## VCo5 in Cmmm
DFT-PBEsol results
remark: doubtful
energy of formation: -0.07 eV/atom

## hexagonal Mg3Hf3Zr in P63/m
DFT-PBEsol results
energy of formation: 0.08 eV/atom

## monoclinic Hf4ZrS4Se6 in Cm
rVV10 results
energy of formation: -1.45 eV/atom

## orthorhombic Sn3CSi12 in Fmm2
PET-MAD-S 1.6 (machine-learned potential) results
energy of formation: 0.18 eV/atom

## Ga6NSb2PAs2 in Pm
DFT-PBEsol results
energy of formation: -0.10 eV/atom

## Hf3Ti4C2N5 in R3m
MS1 results
remark: doubtful: it includes the strain energy of another functional's geometry
energy of formation: -1.52 eV/atom

## hexagonal Ti4AuInC2 in P-6m2
r²SCAN+SOC results
remark: doubtful: it includes the strain energy of another functional's geometry
energy of formation: -0.80 eV/atom

## GeSSe in Pmm2
rVV10 results
remark: doubtful: it relaxed to a cell whose proportions differ from the given one's by over 8%
energy of formation: -0.27 eV/atom